* low-density amorphous InGaZnO4 (4.75 g/cm³), Ga atom (bonded to 4 O; 3.98 Å from the defect) at interstitial H (charge +1; as a hydroxyl; nearest metals Ga at 2.5 Å, Ga at 2.5 Å, Zn at 2.6 Å, In at 2.9 Å and In at 3.2 Å): r²SCAN (remark: not checked against measurements; a learned potential made the glass; the structure isn't a minimum in HSE06; without the cell's charged background, about 0.2 eV higher per unit of positive charge; with the core hole its sign may differ) initial-state Ga 1s binding-energy shift (relative to its element's mean in the defect-free film) 0.06 eV, initial-state Ga 1s binding-energy shift (relative to the same atom without the defect) 0.12 eV